Simulation summary

| formula | symmetry | case | theory | surface energy [J/m^2] |
|---|---|---|---|---|
| MnNiTe2 (manganese nickel telluride) | P-3m1 | (10-10)-oriented surface, 3.5-Å-thick slab | MACE-MPA-0 (machine-learned potential) | 0.3 |